First-principles data

We ran PET-MAD-S 1.6 (machine-learned potential) on Fr2TeS2 [Cmc2_1] and found that its lowest zone-centre optic mode frequency (negative when imaginary) is 17.51 cm-1. We ran PET-OMAD-S (machine-learned potential) on CaRuSn [P4/nmm] and found that its lowest zone-centre optic mode frequency (negative when imaginary) is 94.10 cm-1. When Zr2Ge [P4/nmm] is calculated with PET-MAD-S 1.6 (machine-learned potential), the lowest zone-centre optic mode frequency (negative when imaginary) is 96.05 cm-1. We ran MACE-MPA-0 (machine-learned potential) on MnNi2Al3 [P4/mmm] and found that its lowest zone-centre optic mode frequency (negative when imaginary) is 125.6 cm-1. We ran DFT-PBEsol on SrLaIr2Ga2 [P-3m1] and found that its lowest zone-centre optic mode frequency (negative when imaginary) is 56.89 cm-1. We ran DFT-PBEsol on K2Pd3Se4 [Fmmm] and found that its lowest zone-centre optic mode frequency (negative when imaginary) is 68.26 cm-1. We ran SevenNet-l3i5 (machine-learned potential) on Ti5Co [P6_3/mmc] and found that its lowest zone-centre optic mode frequency (negative when imaginary) is 47.15 cm-1. We ran PET-OMat-S (machine-learned potential) on Co6Pd [R-3m] and found that its lowest zone-centre optic mode frequency (negative when imaginary) is 59.76 cm-1. When Ir5Rh4 [I4/mmm] is calculated with DFT-PBEsol, the lowest zone-centre optic mode frequency (negative when imaginary) is 118.6 cm-1. When CaRh2GaGe [I4mm] is calculated with MACE-MPA-0 (machine-learned potential), the lowest zone-centre optic mode frequency (negative when imaginary) is 105.0 cm-1. When CoPtPdNi [I-4m2] is calculated with PET-OMat-S (machine-learned potential), the lowest zone-centre optic mode frequency (negative when imaginary) is 113.9 cm-1. When CaS2O6 [R3] is calculated with SevenNet-l3i5+D3(BJ) (machine-learned potential), the lowest zone-centre optic mode frequency (negative when imaginary) is 89.57 cm-1. We ran DFT-PBEsol on Pt2Pd8Bi [C2/m] and found that its lowest zone-centre optic mode frequency (negative when imaginary) is 81.94 cm-1. We ran DFT-PBEsol on VHfTaO6 [P42nm] and found that its lowest zone-centre optic mode frequency (negative when imaginary) is 57.60 cm-1. We ran DFT-PBEsol on InAu2Sb [Pmmn] and found that its lowest zone-centre optic mode frequency (negative when imaginary) is 29.12 cm-1. We ran DFT-PBEsol on TaIr [I41/amd] and found that its lowest zone-centre optic mode frequency (negative when imaginary) is 110.6 cm-1. When La2Ir2Pt2P3 [I-4m2] is calculated with PET-MAD-S 1.6 (machine-learned potential), the lowest zone-centre optic mode frequency (negative when imaginary) is 57.32 cm-1. We ran PET-OMAD-S (machine-learned potential) on MgYAl4 [Immm] and found that its lowest zone-centre optic mode frequency (negative when imaginary) is 34.40 cm-1. We ran SevenNet-l3i5 (machine-learned potential) on CsVSe2 [C2/c] and found that its lowest zone-centre optic mode frequency (negative when imaginary) is 31.19 cm-1. We ran DFT-PBEsol on CuZn3Ga [Cmcm] and found that its lowest zone-centre optic mode frequency (negative when imaginary) is 51.91 cm-1. We ran DFT-PBEsol on BaCa2Sn [Cmcm] and found that its lowest zone-centre optic mode frequency (negative when imaginary) is 50.33 cm-1. We ran PET-OMAD-S+D3(BJ) (machine-learned potential) on ScSbSe3 [R3m] and found that its lowest zone-centre optic mode frequency (negative when imaginary) is 56.76 cm-1. When WMo4S10 [Cm] is calculated with PET-OMat-S+D3(BJ) (machine-learned potential), the lowest zone-centre optic mode frequency (negative when imaginary) is 70.02 cm-1. When Sc3Mo4 [I4/mmm] is calculated with MACE-MPA-0 (machine-learned potential), the lowest zone-centre optic mode frequency (negative when imaginary) is 61.06 cm-1.